The reaction [C4H8O]* + Mo(PhEt)2 → [C4H8O]Mo(PhEt)* + PhEt (Mo(PhEt)2 = bis(ethylbenzene)molybdenum) at a full inhibitor layer of butanal (bound by butanal → C4H8O*; 0.9 per nm²) on amorphous Si$_{3}$N$_{4}$, surface groups: 4.3 NH$_{2}$/nm² + 4.3 NH/nm² (slab cell with a surface area of 1.16 nm²) was studied in r2SCAN+rVV10 (remark: not checked against measurements; from a constrained structure, not a true saddle; its edge-sharing tetrahedra may be unusually reactive; one patch of a glass that a learned potential made; the slab has a lower form), where its E$_{TS}$ − E(separated reactants) equals 1.05 eV.
A Ga atom (bonded to 4 O; 3.69 Å from the defect) at an O vacancy holding one H (charge +1; as H on metal; the missing O was bonded to 2 In and 1 Ga; nearest metals Ga at 1.9 Å, In at 2.1 Å, In at 2.5 Å, Ga at 3.5 Å and In at 3.5 Å) in amorphous InGaZnO$_{4}$ quenched at 270 K/ps was studied in LAK on r2SCAN geometries (remark: such values missed their lab check; a learned potential made the glass), where its gallium-71 quadrupolar coupling C_Q equals 30.3 MHz.
the reaction SiBr4* → SiBr3* + Br* on Si-terminated ZrSi2(021) (axes c < a < b) was studied in optB88-vdW//rev-vdW-DF2 (remark: the same calculation in rev-vdW-DF2 missed its lab check), where its E$_{TS}$ − E$_{IS}$, with the adsorbed reactant as initial state equals 0.12 eV and its apparent activation barrier, referenced to the gas-phase reactant equals -0.49 eV.
Within PBEsol on r2SCAN+rVV10 geometries, perovskite-phase SrTiO$_{3}$ with Zn occupying 1 of the Ti sites and La occupying 2 of the Sr sites in 4 formula units (most favorable arrangement found, cell and ions relaxed, space group P1, referred to pseudo-cubic axes a ≤ b ≤ c) (remark: this method missed its lab check) is found to have an optical dielectric constant along the a axis of 5.87, an ε$_{∞}$ along b of 5.76 and an ε$_{∞}$ (E ∥ c) of 5.71.
Within LAK + defect scattering theory, off-center N on the Co site in cobalt monosilicide in P2$_{1}$3, no. 198 (remark: not checked against measurements; only the initial slope, as a whole at.% may add far less) is found to have a dilute-limit defect resistivity per at.% of 1140 μΩ cm per at.%.
the surface reaction HCOOH(ads) → HCO(ads) + OH(ads) on CO-covered Rh(111) (9.9 CO per nm²) (lateral cell area: 1.01 nm²) was studied in rev-vdW-DF2 (remark: the barrier may be too high, as the path starts above the reactants' lowest state), where its C–O distance in the transition state, breaking bond equals 2.16 Å, its magnitude of the imaginary vibrational wavenumber at the saddle point, slab kept rigid equals 143 cm⁻¹, its net adsorbate charge at the transition state from Bader analysis equals -0.41 e and its E$_{ZPE}$(TS) − E$_{ZPE}$(IS) equals -0.09 eV.
Within scalar-relativistic Hartree-Fock, the neon–nickel neutral-atom pair in isolation (lowest-energy state found, separate α and β spatial orbitals) (remark: unlike r2SCAN's) is found to have a net number of unpaired electrons at 1.3 Å of 2, a net number of unpaired electrons at 1.4 Å of 2 and a net number of unpaired electrons at 1.5 Å of 2.
Phosphorus replacing oxygen (P$_{\mathrm{O}}$) in α-quartz silicon dioxide (net charge -1 e) was studied in DFT (r2SCAN), where its atoms-in-molecules (AIM) charge of one silicon atom 3.4 Å from the defect's center equals 3.22 e and its atoms-in-molecules (AIM) charge of one oxygen atom 3.5 Å from the defect's center equals -1.62 e.
the reaction RuF5(g) + 5/3 NH3(g) → Ru(s) + 5/6 N2(g) + 5 HF(g), per Ru atom deposited was studied in optB88-vdW//rev-vdW-DF2 (remark: this method missed its lab check, putting depositions too far uphill), where its reaction energy without zero-point or thermal corrections equals -2.72 eV, its ΔG$_{rxn}$ (200 °C, each gas at 1 bar) equals -4.81 eV, its ΔG$_{rxn}$ (300 °C, each gas at 1 bar) equals -5.21 eV and its ΔG$_{rxn}$ (400 °C, each gas at 1 bar) equals -5.61 eV.
Within DFT (r2SCAN), vacancy-mediated migration of cobalt in pentatitanium trisilicide in P6$_{3}$/mcm, no. 193 (substitutional on the Ti site, paired with V_Ti) (remark: not checked against measurements) is found to have an E$_{b}$(solute–vacancy), with E$_{b}$ > 0 for attraction of 0.07 eV.
A full inhibitor layer of 3-hexyne (bound by hexyne → C6H9* + ½ H2) on bare molybdenum(110) (A = 1.54 nm², θ = 3.3 molecules nm⁻²) was studied in r2SCAN+rVV10, where its average length of the C–Mo bonds anchoring the molecules to the surface equals 2.26 Å, its average Bader partial charge of the largest surface-bound fragment of a molecule equals -1.37 e and its Δμ per cell vs. the uninhibited surface (positive for positive end outward) equals 1.15 e Å.
Within ωB97M-V//ωB97X-D3(BJ), the gas-phase dissociation PtMe2(cod)⁻ → PtMe2⁻ + cod (cod: 1,5-cyclooctadiene) (remark: not checked against measurements; more diffuse functions might bind the anion more; the ion is at best metastable; a dipole-bound anion wouldn't show in this basis) is found to have a D(0 K) of 1.40 eV.